{"formula": "wurtzite AlN", "case": "Ca_Al-Hf_Al complex, charge +1, spin 1/2, about C1 symmetry, nucleus: Ca with 5 N at 2.16 to 2.76 Å, part of the defect, 2.19 Å from the atom with the most spin", "xc": "HSE06", "remark": "the isotropic part lacks core polarization", "Ca-43 hyperfine principal value with the smallest modulus [MHz]": -8.92, "⁴³Ca hyperfine tensor eigenvalue of intermediate absolute value [MHz]": -9.10, "⁴³Ca hyperfine tensor eigenvalue of largest absolute value [MHz]": -35.8}
{"formula": "monoclinic HfO2", "case": "Ca_Hf-Nb_Hf complex, charge -2, spin 1/2, about C1 symmetry, nucleus: Ca with 7 O at 2.21 to 2.41 Å, part of the defect, 3.26 Å from the atom with the most spin", "xc": "HSE06", "remark": "the isotropic part lacks core polarization", "Ca-43 hyperfine principal value with the smallest modulus [MHz]": -0.34, "⁴³Ca hyperfine tensor eigenvalue of intermediate absolute value [MHz]": -0.37, "⁴³Ca hyperfine tensor eigenvalue of largest absolute value [MHz]": -0.82}